DFT results

crystal  symmetry  functional  result
CoNi2 intermetallic  C2/m, monoclinic  r2SCAN  smallest cobalt–cobalt separation d_min 2.44 Å; smallest nickel–nickel separation d_min 2.44 Å
Sr2CaCu9  R-3m  r2SCAN  smallest copper–copper separation d_min 2.47 Å; closest Ca–Cu contact distance 3.02 Å; closest Sr–Cu contact distance 3.06 Å
Pt5Ge (platinum germanide)  C2/m, monoclinic  r2SCAN  closest Pt–Ge contact distance 2.49 Å
Li2RhH4 (lithium rhodium hydride)  I4/mmm, tetragonal  r2SCAN  closest Rh–H contact distance 1.66 Å; closest Li–H contact distance 1.91 Å
Sr2Ni2Cu intermetallic  R-3m, rhombohedral  r2SCAN+rVV10  closest Ni–Cu contact distance 2.39 Å; closest Sr–Ni contact distance 2.74 Å
PdAl6Si2 (palladium aluminum silicide)  P-62m, hexagonal  r2SCAN  closest Al–Si contact distance 2.50 Å; closest Pd–Al contact distance 2.55 Å
Li2PbIrCl8 (lithium lead iridium chloride)  P2/m, monoclinic  r2SCAN  closest Ir–Cl contact distance 2.34 Å; closest Li–Cl contact distance 2.52 Å; closest Pb–Cl contact distance 2.68 Å
TiRbIO6  P312, trigonal  r2SCAN  closest I–O contact distance 1.89 Å; closest Ti–O contact distance 1.97 Å; closest Rb–O contact distance 2.90 Å
MnN2H4F2  C2/m, monoclinic  r2SCAN+rVV10  closest N–H contact distance 1.02 Å; closest Mn–F contact distance 1.80 Å
La3Cu4Zn2 intermetallic  C2/m, monoclinic  r2SCAN  smallest copper–copper separation d_min 2.52 Å; closest Cu–Zn contact distance 2.53 Å; closest La–Cu contact distance 3.10 Å
SrIrGeSi2  I4mm  r2SCAN  closest Ir–Si contact distance 2.38 Å; closest Ir–Ge contact distance 2.48 Å; closest Sr–Ge contact distance 3.18 Å
Rh4Ga3Si (rhodium gallium silicide)  I4/mmm, tetragonal  r2SCAN  closest Rh–Ga contact distance 2.54 Å; closest Rh–Si contact distance 2.54 Å